According to r2SCAN meta-GGA, IrCuAl2 (Cmme) has a Drude plasma frequency of 1.94 eV, an rms Fermi velocity ⟨v_F²⟩^(1/2) of 4.73 ×10⁵ m/s, a product of resistivity and mean free path of 75.5 ×10⁻¹⁶ Ω m², a min. plasma freq. of 1.76 eV, a maximum plasma energy ħω_p of 2.13 eV and a best-axis ρλ of 55.8 ×10⁻¹⁶ Ω m².